Computed values

Compound & Symmetry & Case & Functional & Remark & Result & experiment \\
\hline
eta-W$_4$Ni$_2$C & - & - & r2SCAN & - & mean on-site force constant Φ$_{ii}$ of W 266 N/m; mean on-site force constant Φ$_{ii}$ of Ni 187 N/m; mean on-site force constant Φ$_{ii}$ of C 304 N/m & - \\
Ag$_2$MnSnS$_4$ & I-42m, tetragonal & at 300 K & r2SCAN & - & heat-carrier mean free path (median) 5.8 nm; median phonon group velocity (heat-carrying modes) 1.6 km/s; median lifetime of heat-carrying phonons 4.1 ps & - \\
hexagonal GaN & - & - & r2SCAN & - & mean on-site force constant Φ$_{ii}$ of Ga 303 N/m; mean on-site force constant Φ$_{ii}$ of N 310 N/m & - \\
AgAl$_5$Se$_8$ & P-42m, tetragonal & free carriers (electrons) & r2SCAN + SOC & - & thermopower S with 1e+18 carriers/cm³ at 900 K -610 μV/K; thermopower S with 1e+19 carriers/cm³ at 900 K -415 μV/K; thermopower S with 1e+20 carriers/cm³ at 900 K -238 μV/K; thermopower S with 1e+21 carriers/cm³ at 900 K -110 μV/K & - \\
Cu$_2$Ga$_2$Te$_3$S & C2, monoclinic & - & r2SCAN+rVV10 and r2SCAN & - & electron Fröhlich coupling constant 0.115; polaron binding energy for electrons 3.3 meV; electron-polaron mass m$_{pol}$ 0.11 mₑ; hole–LO-phonon Fröhlich coupling α$_h$ 0.216; polaron binding energy E$_p$ (holes) 6.3 meV; average longitudinal optical (LO) phonon energy 29 meV & - \\
In$_3$AsP$_2$ & Cc, monoclinic & p-type conduction & r2SCAN + SOC & The undoped crystal's own electrons and holes change the coefficient by 10 μV/K or more up to 10¹⁸ per cm³ at 900 K, and the second set's often at heavier doping and lower temperature too. Those values hang on the gap, and on giving electrons and holes the same relaxation time. r2SCAN usually makes a gap too narrow. HSE06 gives these bands a gap of 1.02 eV & thermopower S with 1e+18 carriers/cm³ at 300 K 477 μV/K; thermopower S with 1e+19 carriers/cm³ at 300 K 285 μV/K; thermopower S with 1e+20 carriers/cm³ at 300 K 130 μV/K; thermopower S with 1e+21 carriers/cm³ at 300 K 46 μV/K & - \\
HgCd$_4$S$_5$ & R3m, rhombohedral & - & r2SCAN + SOC & The undoped crystal's own electrons and holes change the coefficient by 10 μV/K or more up to 10¹⁸ per cm³ at 900 K, and the second set's often at heavier doping and lower temperature too. Those values hang on the gap, and on giving electrons and holes the same relaxation time. r2SCAN usually makes a gap too narrow. HSE06 gives these bands a gap of 1.54 eV & intrinsic S$_{aa}$(600 K) -561 μV/K; intrinsic S$_{aa}$(900 K) -374 μV/K; S$_c$ (undoped, 600 K) -805 μV/K; S$_c$ (undoped, 900 K) -526 μV/K & - \\
Bi12SiO20 & I23 & - & r2SCAN & signs depend on the cell's orientation & e$_{14}$ component of the piezoelectric stress tensor -0.70 C m⁻² & piezoelectric coefficient e14 = 1 C/m² (cubic, single crystal) \\
SrAu2GeSe4 & I222 & - & r2SCAN and r2SCAN+rVV10 & signs depend on the cell's orientation & r$_{41}$^el 2.42 pm/V; r$_{63}$^el 2.12 pm/V; r$_{52}$^el 1.75 pm/V & - \\
C7H6CuIN4 & C2 & electrons & r2SCAN + SOC & The electrons are so heavy that they may hop rather than move in bands, which the calculation assumes & thermopower S with 1e+18 carriers/cm³ at 600 K -786 μV/K; thermopower S with 1e+19 carriers/cm³ at 600 K -588 μV/K; thermopower S with 1e+20 carriers/cm³ at 600 K -389 μV/K; thermopower S with 1e+21 carriers/cm³ at 600 K -182 μV/K & - \\
BaCaMgSb2 & Cmc21 & - & r2SCAN & - & index of refraction for a-polarized light 3.040; refractive index for polarisation parallel to the b-axis 3.032; refractive index for light polarized along the c axis 2.995 & - \\
HfRh4Zn2In & P4/mmm & - & r2SCAN & - & phonon energy ħω below which 50% of the resistivity ρ(77 K) arises 14 meV & - \\
Y$_2$CuZnAs$_2$O$_2$ & P-4m2, tetragonal & at 300 K & r2SCAN & - & 50% thermal conductivity accumulation frequency 82 cm⁻¹; 90% thermal conductivity accumulation frequency 446 cm⁻¹ & - \\
LiVCl$_4$ & P-1, triclinic & - & r2SCAN+U+rVV10 & - & mean on-site force constant Φ$_{ii}$ of Li 32 N/m; mean on-site force constant Φ$_{ii}$ of V 195 N/m; mean on-site force constant Φ$_{ii}$ of Cl 88 N/m & - \\
InSiTe$_3$ & P-31m, trigonal & - & HSE06 + SOC & - & intrinsic σ/τ along the a axis at 600 K 0.0025 ×10¹⁸ per Ω m s; intrinsic σ/τ along the a axis at 900 K 0.067 ×10¹⁸ per Ω m s; undoped electrical conductivity over relaxation time along the c axis at 600 K 0.0018 ×10¹⁸ per Ω m s; undoped electrical conductivity over relaxation time along the c axis at 900 K 0.056 ×10¹⁸ per Ω m s & - \\
RbNaS & P4/nmm, tetragonal & p-type conduction & r2SCAN + SOC & - & thermopower S with 1e+18 carriers/cm³ at 900 K 838 μV/K; thermopower S with 1e+19 carriers/cm³ at 900 K 639 μV/K; thermopower S with 1e+20 carriers/cm³ at 900 K 442 μV/K; thermopower S with 1e+21 carriers/cm³ at 900 K 254 μV/K & - \\